Computed values

compound	space group	method	result
MnHP2O7 (manganese(III) hydrogen pyrophosphate)	P21/c	r²SCAN+U	average manganese spin moment with its induced spin polarisation included 4 μ_B
CmMo2O7F	P2/c	r2SCAN	energy above the convex hull 18 meV atom⁻¹; cohesive energy (E_coh) 5.87 eV per atom; density 5.51 g/cm3; M_tot 0.00 μB per formula unit; ΔHf (incl. SOC) -2.610 eV per atom
Co1 Si1 Y1	P4/nmm	r2SCAN	real relative permittivity (n² − k²) at 633 nm 2.1; ε″(633 nm) 15
Tl3UBr2Cl6	C2/m	r²SCAN+rVV10	effective density of states in the valence band at 300 K 8.6e+19 cm^-3; splitting between the top valence band and the next same-spin band 0.23 eV; absolute VBM↑–VBM↓ separation 0.01 eV
Zr4MnGa3	Pmm2	r2SCAN	Vzz at the Mn nucleus 3.41 ×10²¹ V/m²; quadrupole asymmetry parameter for manganese 0.96; magnitude of the Mn quadrupole coupling constant 27.2 MHz; highest nuclear quadrupole resonance frequency of manganese 7.24 MHz
Ba1 Br3 Rb1	Pnma	r²SCAN + spin-orbit coupling	spin-splitting energy ΔE (VB) 0.00 meV; valence-band spin-splitting strength αv 0.00 eV Å; energy separation of the spin-split conduction bands 0.00 meV; SOC-induced spin-splitting parameter α (conduction band) 0.00 eV Å
RbSrZnF6	Imma	HSE06	theoretical Eg 1.91 eV
La8 P3 Pt1 Te4	R-3m	r²SCAN+rVV10	bulk modulus B0 66 GPa